DFT results

A Zn atom (bonded to 5 O; 3.64 Å from the defect) at an O vacancy holding one H (charge +1; as H on metal; the missing O was bonded to 4 Zn; nearest metals Zn at 1.9 Å, Zn at 2.0 Å, Zn at 2.0 Å, Zn at 2.4 Å and Zn at 3.1 Å) in amorphous gallium-zinc oxide (1:5 Ga:Zn) was studied in r2SCAN (remark: such values missed their lab check; a learned potential made the glass), where its ⁶⁷Zn C_Q equals -12.8 MHz and its electric-field-gradient (EFG) asymmetry η equals 0.28.

Within LAK on r²SCAN geometries, a Zn atom (bonded to 4 O; 2.88 Å from the defect) at an O vacancy holding two H (charge +2; as one H on metal and a hydroxyl; the missing O was bonded to 2 In and 2 Zn; nearest metals Zn at 1.9 Å, Zn at 1.9 Å, In at 2.6 Å, In at 2.9 Å and Zn at 3.3 Å) in amorphous In-Zn oxide (In:Zn = 1:5) (remark: such values missed their lab check; a learned potential made the glass) is found to have a ⁶⁷Zn C_Q of 24.0 MHz.

Within LAK on r²SCAN geometries, a Zn atom (bonded to 4 O; 3.59 Å from the defect) at an O vacancy (charge +2; the missing O was bonded to 2 Ga and 2 Zn; nearest metals Ga at 1.9 Å, Zn at 2.4 Å, Ga at 2.4 Å, Zn at 2.5 Å and Zn at 3.6 Å) in amorphous In-Ga-Zn oxide (In:Ga:Zn = 2:1:3) (remark: such values missed their lab check; a learned potential made the glass; includes a lasting rearrangement of the glass) is found to have a ⁶⁷Zn C_Q of 18.3 MHz.

A Zn atom (bonded to 5 O at 1.92 to 2.26 Å) in amorphous gallium-zinc oxide (2:1 Ga:Zn) (defect-free quenched configuration #6) was studied in r2SCAN (remark: such values missed their lab check; a learned potential made the glass), where its ⁶⁷Zn C_Q equals -22.8 MHz and its electric-field-gradient (EFG) asymmetry η equals 0.70.